Calculated properties

We ran r2SCAN on an In atom (bonded to 5 O; to 6 O without the defect; 3.96 Å from the defect) at an O vacancy holding one H (charge -1; as H on metal; the missing O was bonded to 2 In and 1 Ga; nearest metals Zn at 1.7 Å, In at 2.0 Å, In at 2.5 Å, Zn at 3.0 Å and Ga at 3.5 Å) in amorphous InGaZnO4 quenched at 270 K/ps (remark: not checked against measurements; a learned potential made the glass; it may ionize in a larger cell; metals trap two of the electrons, and in HSE06 such forms are almost never as stable as charge +1; without the cell's charged background, about 0.2 eV higher per unit of positive charge; with the core hole its sign may differ) and found that its initial-state indium 1s core-electron binding energy minus its mean value in the film without defects is 0.10 eV and its initial-state ΔBE(In 1s) vs. the same atom without the defect is -0.19 eV.